{"compound": "Rb2KNbO4", "space_group": "I-42m", "system": "Ca substituting for K, 1 in 4", "method": "HSE06", "remark": "doubtful: it includes the strain energy of another functional's geometry", "substitution energy [eV]": 0.4}
{"compound": "Pt3Au2", "space_group": "P-3m1", "method": "GGA-PBEsol", "N(E) within ~0.4 eV of EF [states/eV per atom]": 0.958}